## ordered CdIn<sub>0.5</sub>Al<sub>0.5</sub>SbTe (C2, no. 5)
r2SCAN+rVV10 results
net magnetization: 0.0 μB/atom

## TaBeYO<sub>5</sub> (C2/c, no. 15)
r2SCANh results
net magnetization: 0.0 μB/atom

## ZrYBaN₃ (C2/c)
HSEsol results
net magnetization: 0.0 μB/atom

## Lu<sub>3</sub>As<sub>2</sub>Se (Immm, no. 71)
r2SCAN+rVV10 results
net magnetization: 0.0 μB/atom

## BaY<sub>2</sub>O<sub>2</sub>F<sub>6</sub> (C2/m, no. 12)
r2SCAN+rVV10 results
net magnetization: 0.0 μB/atom

## Ag<sub>2</sub>GaNbO<sub>10</sub>As<sub>2</sub> (Pna2<sub>1</sub>, no. 33)
r2SCAN+rVV10 results
net magnetization: 0.0 μB/atom

## GaPb<sub>2</sub>SbSe<sub>5</sub> (Pnma, no. 62)
r2SCAN meta-GGA results
net magnetization: 0.0 μB/atom

## gamma-Zn<sub>3</sub>P<sub>2</sub>O<sub>8</sub> (P2<sub>1</sub>/c, no. 14)
r2SCAN meta-GGA results
net magnetization: 0.0 μB/atom